First-principles data

formula; symmetry; functional; elastic shear modulus [GPa]; elastic modulus [GPa]
VWNiPt3; Pmm2; DFT-r2SCAN; 125; 323
monoclinic Mg₄W₃TeO₁₆; No. 3; DFT-r2SCAN; 73; 188
Ti15W17; Fm-3m; DFT-r2SCAN; 82; 218
Heusler Ni₂MnSn; No. 225; DFT-r2SCAN; 46; 126
monoclinic Zn₂Be₄SeS₅; No. 8; r²SCAN+rVV10; 54; 134
orthorhombic Ni₅Ga₂Al; No. 65; DFT-r2SCAN; 79; 209
triclinic NaLiCa₂Mn₂V₄(PO₄)₆; No. 1; r²SCAN+U; 47; 124
CuCrO4; Pnma; r²SCAN+rVV10; 37; 92